DFT results

substitutional Ta on the Al site at the Σ5 (210)[001] symmetric tilt grain boundary in L1₂-ordered Al3Sc, most stable site, one solute atom per 1.12 nm² | DFT-r2SCAN | d_min(Ta-Al) at the Ta solute 2.71 Å | d_min(Ta-Sc) at the Ta solute 2.96 Å | Voronoi volume of the Ta solute 16.6 Å3